Simulation summary

Cs2KMoBr3Cl3 (Fmm2) / DFT (PBEsol) / magnetic moment per atom 0.30 Bohr magnetons per atom